crystal & theory & energy difference ΔE with respect to the starting configuration [eV] \\
\hline
Si: the Si(001) surface with 1 P and 1 H added, and 3 Si removed, structure ed28ac & PBEsol & -0.18 \\
HfO2: monoclinic HfO2 with 3 C and 1 Ti added, and 1 Hf and 1 O removed, in charge state +2, structure 4b6c3e & PBEsol & -2.46 \\
SiO2: α-quartz with 1 C and 3 N added, and 2 O removed, structure a0afcb & PBEsol & -0.34 \\
SiC: 4H-SiC with 3 C added and 1 Si removed, structure f81ccb & PBEsol & -4.41 \\